First-principles data

According to SevenNet-0 (machine-learned potential), the titanium niobium chromium carbide TiNbCr₂C₂ (P4mm) has a G_Hill of 77.48 GPa, an E_VRH of 211.9 GPa, a second-order elastic constant C11 of 342.5 GPa, a second-order elastic constant C12 of 261.4 GPa, a second-order elastic constant C13 of 194.1 GPa and a second-order elastic constant C33 of 417.5 GPa.
According to PBEsol, the yttrium aluminum oxide YAl₃O₆ (R3̄) has a G_Hill of 97.95 GPa, an E_VRH of 246.4 GPa, a second-order elastic constant C11 of 360.1 GPa, a second-order elastic constant C12 of 97.98 GPa and a second-order elastic constant C13 of 73.71 GPa.
At the PET-OMat-S (machine-learned potential) level, AgCuAl₂ intermetallic (R3m) shows a G_Hill of 44.65 GPa, an E_VRH of 116.8 GPa, a second-order elastic constant C11 of 148.1 GPa, a second-order elastic constant C12 of 78.87 GPa, a second-order elastic constant C13 of 65.38 GPa and a second-order elastic constant C33 of 202.0 GPa.
At the MACE-MPA-0 (machine-learned potential) level, Fe₃PdPtNi intermetallic (P3m1) shows a G_Hill of 49.69 GPa, an E_VRH of 137.0 GPa, a second-order elastic constant C11 of 290.5 GPa, a second-order elastic constant C12 of 156.6 GPa, a second-order elastic constant C13 of 118.5 GPa and a second-order elastic constant C33 of 316.9 GPa.
At the EAM (force field) level, Fe₅Pt₃Ni₂ intermetallic (P4/mmm) shows a G_Hill of 46.84 GPa, an E_VRH of 129.3 GPa, a second-order elastic constant C11 of 259.1 GPa, a second-order elastic constant C12 of 128.9 GPa, a second-order elastic constant C13 of 173.9 GPa and a second-order elastic constant C33 of 177.8 GPa.
According to SevenNet-0 (machine-learned potential), CaAl2ZrO6 (P4/mmm) has a G_Hill of 113.5 GPa, an E_VRH of 286.4 GPa, a second-order elastic constant C11 of 359.2 GPa, a second-order elastic constant C12 of 126.7 GPa, a second-order elastic constant C13 of 121.3 GPa and a second-order elastic constant C33 of 344.3 GPa.
At the GFN1-xTB (tight binding) level, In3PAs2 (Imm2) shows a G_Hill of 17.27 GPa, an E_VRH of 47.10 GPa, a Poisson's ratio from the Hill-averaged bulk and shear moduli of 0.363, a Vickers hardness (empirical model) of 2.608 GPa, a polycrystalline longitudinal sound velocity of 3.905 km s⁻¹ and a vt (polycrystal) of 1.808 km s⁻¹.
According to GFN1-xTB (tight binding), indium nitride (P6₃/mmc) has a G_Hill of 28.10 GPa, an E_VRH of 77.70 GPa, a relative energy vs. the wurtzite polymorph of 361.1 meV per atom and a Poisson's ratio from the Hill-averaged bulk and shear moduli of 0.383.
At the PET-MAD-S 1.6 (machine-learned potential) level, Ga₂AlAsSb₂ (Imm2) shows a G_Hill of 33.28 GPa, an E_VRH of 83.16 GPa, a Poisson's ratio from the Hill-averaged bulk and shear moduli of 0.249, a Vickers hardness (empirical model) of 5.026 GPa, a polycrystalline longitudinal sound velocity of 4.469 km s⁻¹ and a vt (polycrystal) of 2.583 km s⁻¹.
According to GFN1-xTB (tight binding), GeSi₃ (P4̄m2) has a G_Hill of 42.77 GPa, an E_VRH of 109.1 GPa, a second-order elastic constant C11 of 144.3 GPa, a second-order elastic constant C12 of 38.37 GPa, a second-order elastic constant C13 of 60.13 GPa and a second-order elastic constant C33 of 123.2 GPa.
According to MACE-MPA-0 (machine-learned potential), the barium zirconium tin oxide Ba₃ZrSn₂O₉ (P3̄m1) has a G_Hill of 82.51 GPa, an E_VRH of 205.9 GPa, a second-order elastic constant C11 of 244.3 GPa, a second-order elastic constant C12 of 80.03 GPa, a second-order elastic constant C13 of 82.68 GPa and a second-order elastic constant C33 of 244.8 GPa.
According to EAM (force field), FeCo₂Pd₄ intermetallic (R3̄m) has a G_Hill of 59.75 GPa, an E_VRH of 162.1 GPa, a second-order elastic constant C11 of 289.7 GPa, a second-order elastic constant C12 of 148.4 GPa, a second-order elastic constant C13 of 128.2 GPa and a second-order elastic constant C33 of 303.4 GPa.
At the PET-OMat-S (machine-learned potential) level, MnFeAl₂ intermetallic (P4/mmm) shows a G_Hill of 87.76 GPa, an E_VRH of 220.7 GPa, a second-order elastic constant C11 of 242.2 GPa, a second-order elastic constant C12 of 99.14 GPa, a second-order elastic constant C13 of 125.3 GPa and a second-order elastic constant C33 of 186.1 GPa.
According to PET-MAD-S 1.6 (machine-learned potential), SnSiC₂ (P6₃mc) has a G_Hill of 120.9 GPa, an E_VRH of 294.7 GPa, a second-order elastic constant C11 of 341.5 GPa, a second-order elastic constant C12 of 105.3 GPa, a second-order elastic constant C13 of 64.11 GPa and a second-order elastic constant C33 of 422.4 GPa.
At the SevenNet-0 (machine-learned potential) level, the copper mercury oxide Cu₂HgO₄ (I4₁/amd) shows a G_Hill of 15.26 GPa, an E_VRH of 41.50 GPa, a second-order elastic constant C11 of 117.8 GPa, a second-order elastic constant C12 of 23.36 GPa, a second-order elastic constant C13 of 29.11 GPa and a second-order elastic constant C33 of 62.13 GPa.
According to PET-OMat-S+D3(BJ) (machine-learned potential), Sb₆SeTe₈ (Cm) has a G_Hill of 16.96 GPa and an E_VRH of 42.27 GPa.